Within DFT-r2SCAN, an O atom (bonded to 2 Ga and 1 Zn; 2.78 Å from the defect) at an O vacancy holding two H (charge +2; as one H on metal and a hydroxyl; the missing O was bonded to 2 In and 1 Ga; nearest metals Ga at 1.7 Å, In at 2.0 Å, In at 2.4 Å, Ga at 3.3 Å and Zn at 3.8 Å) in low-density a-InGaZnO4 model with ρ = 4.75 g·cm⁻³ (remark: not checked against measurements; a learned potential made the glass; without the cell's charged background, about 0.2 eV higher per unit of positive charge; with the core hole its sign may differ) is found to have an O 1s XPS binding energy shift (initial-state approximation) referenced to the mean of all O sites in the defect-free film of 0.39 eV and an initial-state O 1s core-level shift (CLS) from the same atom's binding energy in the pristine structure of 0.17 eV.